When ordered PmMg1.5Hg1.5 in R3m is calculated with DFT (r2SCAN), the shear modulus is 26 GPa and the Young's modulus is 68 GPa.

We ran DFT (r2SCAN) on Sc8OsPt2 in C2/m and found that its shear modulus is 28 GPa and its Young's modulus is 77 GPa.